formula  space group  method  remark  top zone-centre optical mode [cm^-1]
CaSnN2  I-42d, #122  PET-OMat-S (machine-learned potential)  doubtful: it relaxed to a cell whose proportions differ from the given one's by over 8%; without LO-TO splitting  615
TaNb2C2  R-3m, #166  PBEsol  without LO-TO splitting  652
PbSiGe2  C2/m  PBEsol  without LO-TO splitting  367
AlPbP  P3m1, #156  PBEsol  without LO-TO splitting  454
LaCu4In  Cmmm, #65  HSE03  without LO-TO splitting  211
RbKBr2  Fm-3m, #225  r2SCAN  without LO-TO splitting  88
PbSn  Pmna, #53  r2SCAN  without LO-TO splitting  177
Mg6Pd2Al  P-3m1, #164  PET-MAD-S 1.6 (machine-learned potential)  without LO-TO splitting  336
Li2MgBr4  Cmmm, #65  vdW-DF3-opt1  without LO-TO splitting  347
Cd2HgSeTe2  Imm2, #44  Stillinger-Weber (force field)  without LO-TO splitting  228
Cd3ZnS3Te  P3m1, #156  optB88-vdW  without LO-TO splitting  309
Ba3Mg2Zn  P4/mmm  PBEsol  without LO-TO splitting  156
TiN  P-6m2  HSE06  without LO-TO splitting  503
LiZnAsO4  I-4  HSE06  without LO-TO splitting  841
Ta2Hf5  I4/mmm, #139  HSE06  without LO-TO splitting  170
LiMg2AlO4  I-42m  r2SCAN  without LO-TO splitting  709